Calculated properties

Calculations on a (110)-oriented surface of MgScRhPd (F-43m) (4.5 Å thin film) with vdW-DF3-opt1 yield a density of states within about 0.2 eV of the Fermi level of 0.388 states/eV per atom.
With HSE06, we obtain for the (11-20) surface of Y3PdAg2 (P-3m1) (5.0 Å film) (remark: doubtful) a density of states within about 0.2 eV of the Fermi level of 0.807 states/eV per atom.